{"formula": "LaNi4Si2", "sg": "I4/mcm", "xc": "LDA", "remark": "doubtful: it includes the strain energy of another functional's geometry", "formation energy [eV/atom]": -0.7}
{"formula": "TiMo2S3Se3", "sg": "Cm", "case": "sheet, 1 layer", "xc": "rMS-RPBEl", "remark": "doubtful: it includes the strain energy of another functional's geometry", "formation energy [eV/atom]": -0.8}
{"formula": "Pd6SnSb2", "sg": "P-62m", "xc": "r²SCAN", "formation energy [eV/atom]": -0.5}
{"formula": "SnGeSiO6", "sg": "P312", "xc": "HSE06", "formation energy [eV/atom]": -2.1}
{"formula": "TaMoTe4", "sg": "Pmn21", "xc": "MACE-MPA-0 (machine-learned potential)", "remark": "doubtful: it includes the strain energy of another functional's geometry", "formation energy [eV/atom]": -0.3}
{"formula": "TaRu2", "sg": "I41/amd", "xc": "HSE06", "remark": "doubtful: it includes the strain energy of another functional's geometry", "formation energy [eV/atom]": -0.3}
{"formula": "Pb3SnTeSSe2", "sg": "C2/m", "xc": "SCAN", "remark": "doubtful: it includes the strain energy of another functional's geometry", "formation energy [eV/atom]": -0.5}
{"formula": "TaAlCo3Cu", "sg": "R3m", "xc": "PET-OMat-S (machine-learned potential)", "formation energy [eV/atom]": -0.2}
{"formula": "Ge5Te6", "sg": "C2/m", "xc": "r²SCAN", "formation energy [eV/atom]": 0.0}
{"formula": "Cs2N3Br", "sg": "P4/mbm", "xc": "WC", "remark": "doubtful: it includes the strain energy of another functional's geometry", "formation energy [eV/atom]": -0.8}
{"formula": "ordered Hf0.25Ti0.75NiSi", "sg": "P-43m", "xc": "MACE-MPA-0 (machine-learned potential)", "formation energy [eV/atom]": -0.7}
{"formula": "Ni6CuAl5", "sg": "Immm", "xc": "HSE06", "formation energy [eV/atom]": -0.6}
{"formula": "MnFeAl", "sg": "P4/nmm", "xc": "PET-OMat-S (machine-learned potential)", "formation energy [eV/atom]": -0.3}
{"formula": "Ag4In5", "sg": "C2/m", "xc": "PET-OMat-S (machine-learned potential)", "formation energy [eV/atom]": 0.0}
{"formula": "MgZn2-type BaMg2", "xc": "r²SCAN", "formation energy [eV/atom]": -0.1, "observed": "formation enthalpy -6.4 kJ/mol (Laves phase)"}
{"formula": "perovskite YGaO3", "sg": "Pnma", "xc": "MACE-MPA-0+D3(BJ) (machine-learned potential)", "formation energy [eV/atom]": -3.0}
{"formula": "ZrTiGe", "sg": "I4/mmm", "xc": "r2SCAN+SOC", "formation energy [eV/atom]": -0.8}
{"formula": "Sc10CoNi", "sg": "P-1", "xc": "WC", "remark": "doubtful: it includes the strain energy of another functional's geometry", "formation energy [eV/atom]": -0.1}
{"formula": "Ag9Cu", "sg": "Pmmm", "xc": "GGA-PBEsol", "formation energy [eV/atom]": 0.0}
{"formula": "TaV2W2Si10", "sg": "I4/mmm", "xc": "HSE06", "formation energy [eV/atom]": -0.4}
{"formula": "TiTaW2", "sg": "F-43m", "xc": "r²SCAN", "formation energy [eV/atom]": 0.0}
{"formula": "YScO2", "sg": "R-3m", "xc": "MACE-MPA-0 (machine-learned potential)", "formation energy [eV/atom]": -3.0}
{"formula": "CaCdPH", "sg": "P63mc", "xc": "r2SCAN+D3(BJ)-ATM", "remark": "doubtful: it includes the strain energy of another functional's geometry", "formation energy [eV/atom]": -0.7}
{"formula": "TaPt", "sg": "P4/mmm", "xc": "LDA", "remark": "doubtful: it includes the strain energy of another functional's geometry", "formation energy [eV/atom]": -0.7}